{"compound": "K2Cr2GeS6", "space_group": "C2/m", "method": "r²SCAN", "formation energy [eV per atom]": -1.05}
{"compound": "ZrPd6Cu5", "space_group": "Cmmm", "method": "r²SCAN", "per-atom electron population of the occupied Zr(4d) states": 2.8, "centroid of the occupied Zr 4d PDOS (EF = 0) [eV]": -3.44, "per-atom electron population of the occupied Pd(4d) states": 9.4, "centroid of the occupied Pd 4d PDOS (EF = 0) [eV]": -3.12, "per-atom electron population of the occupied Cu(3d) states": 9.8, "centroid of the occupied Cu 3d PDOS (EF = 0) [eV]": -2.38}
{"compound": "ErCuAl", "space_group": "P-62m", "method": "r²SCAN", "ħω_p [eV]": 4.04, "root-mean-square Fermi velocity [×10⁵ m/s]": 4.42, "λ × ρ0 [×10⁻¹⁶ Ω m²]": 14.2, "smallest principal plasma frequency [eV]": 3.70, "ωp,max [eV]": 4.65, "resistivity scaling figure of merit ρλ for the best axis [×10⁻¹⁶ Ω m²]": 11.1}
{"compound": "TbAg2O4", "space_group": "C2/c", "method": "r²SCAN", "remark": "4f levels left out", "calculated Eg [eV]": 0.48}
{"compound": "C9H11NO3S", "space_group": "P21/m", "method": "r2SCAN+rVV10", "Bader volume averaged over C sites [Å³]": 9.1, "Bader volume averaged over H sites [Å³]": 6.2, "Bader volume averaged over O sites [Å³]": 14.9, "Bader volume averaged over N sites [Å³]": 12.4, "Bader volume averaged over S sites [Å³]": 32.8}
{"compound": "NaCa2ScTe4", "space_group": "P2/m", "method": "r2SCAN+rVV10", "effective hole mass parallel to b [m_0]": 0.32, "hole mass 2° off the a-axis [m_0]": 0.53, "mh at 2° to the (001) plane normal [m_0]": 1.0}
{"compound": "LiVHP2O7", "space_group": "P-1", "method": "r2SCAN+U", "antiferromagnetic-to-paramagnetic transition temperature [K]": 7.3, "mean-field ordering temperature [K]": 33, "TCW [K]": -28, "width of the magnon spectrum [meV]": 4.2, "largest spin-wave velocity [km/s]": 1.6, "smallest spin wave velocity [km/s]": 0.92}
{"compound": "W3GaAl3Ge2", "space_group": "C2", "method": "r²SCAN", "nearest-neighbour bond length d(Ga–Al) [Å]": 2.59, "nearest-neighbour bond length d(W–Ge) [Å]": 2.61, "nearest-neighbour bond length d(Al–Ge) [Å]": 2.62}
{"compound": "Ti4AuGaN2", "space_group": "P-6m2", "method": "r²SCAN", "maximum ρλ over the transport axes [×10⁻¹⁶ Ω m²]": 23.4}
{"compound": "CaZn11", "space_group": "I41/amd", "method": "r²SCAN", "hyperbolic bandwidth [eV]": 0.00, "absorptive part ε2 of the interband dielectric function averaged from 800 to 2500 nm": 56}
{"compound": "Sc3Au2Al", "space_group": "P4/mmm", "method": "r²SCAN", "atomic volume [Å^3/atom]": 19.4}
{"compound": "Tl4Sc3PaTe8", "space_group": "R-3m", "method": "r2SCAN+rVV10", "net magnetization [Bohr magnetons per atom]": 0.00}
{"compound": "SrRh2Bi2", "space_group": "P21/m", "method": "r²SCAN", "density of states at the Fermi level with spin-orbit coupling [per eV per atom]": 0.60}
{"compound": "NbCoIr", "space_group": "P63/mmc", "method": "r²SCAN", "Co NQCC (absolute value) [MHz]": 63.6, "max. NQR freq. (Co) [MHz]": 13.6}
{"compound": "Th2CCl3", "space_group": "C2/m", "method": "r2SCAN+rVV10", "average electron effective mass [m_0]": 4.30}
{"compound": "LiTlNpSe3", "space_group": "Cmcm", "method": "r2SCAN+rVV10", "m(Np) [μB]": 3.05}